crystal & space group & case & experimental value & theory & result \\
\hline
CCr3Sn & Pm-3m & - & - & DFT (r2SCAN) & theoretical density 7.01 g/cm3; cohesive energy (E_coh) 4.21 eV/atom; DOS at the Fermi level 0.558 per eV per atom \\
HgMoS2 & R3m & - & - & r2SCAN+rVV10 & theoretical density 7.45 g/cm3; energy relative to competing phases 23 meV atom⁻¹; cohesive energy (E_coh) 3.95 eV/atom \\
LaYNiS5 & C2/m & no spin & - & r2SCAN+rVV10 & theoretical density 4.57 g/cm3; cohesive energy (E_coh) 5.22 eV/atom; DOS at the Fermi level 0.327 per eV per atom \\
BaCu2S3Sr & C2/c & - & - & DFT (r2SCAN) & theoretical density 4.51 g/cm3; energy relative to competing phases 20 meV atom⁻¹; cohesive energy (E_coh) 4.42 eV/atom \\
MgGeO2 & Pca21 & no spin & - & DFT (r2SCAN) & theoretical density 3.60 g/cm3; cohesive energy (E_coh) 4.88 eV/atom \\
CaCu4O3 & Ima2 & - & - & DFT (r2SCAN) & theoretical density 5.64 g/cm3; energy relative to competing phases 47 meV atom⁻¹; cohesive energy (E_coh) 4.43 eV/atom \\
ScNiP & P-6m2 & - & - & DFT (r2SCAN) & theoretical density 5.04 g/cm3; cohesive energy (E_coh) 5.27 eV/atom; DOS at the Fermi level 0.459 per eV per atom \\
beta-magnesium arsenide & P-3m1 & - & Mg3As2 (phase not stated): density = 3.148 g/cm³ (298 K, cubic) & DFT (r2SCAN) & theoretical density 3.49 g/cm3; energy relative to competing phases 31 meV atom⁻¹; cohesive energy (E_coh) 2.94 eV/atom \\
ZrVGe2 & Pnnm & - & - & DFT (r2SCAN) & theoretical density 7.15 g/cm3; energy relative to competing phases 36 meV atom⁻¹; cohesive energy (E_coh) 5.15 eV/atom; DOS at the Fermi level 0.42 per eV per atom \\
Ge2In3 & P-3m1 & - & - & DFT (r2SCAN) & theoretical density 6.12 g/cm3; cohesive energy (E_coh) 2.94 eV/atom; DOS at the Fermi level 0.34 per eV per atom \\
As6Mo2SnSr & P-1 & - & - & DFT (r2SCAN) & theoretical density 6.08 g/cm3; energy relative to competing phases 73 meV atom⁻¹; cohesive energy (E_coh) 3.74 eV/atom; DOS at the Fermi level 0.23 per eV per atom \\
CsF20H4K2NSi2 & P1 & - & - & DFT (r2SCAN) & theoretical density 2.46 g/cm3; cohesive energy (E_coh) 3.79 eV/atom \\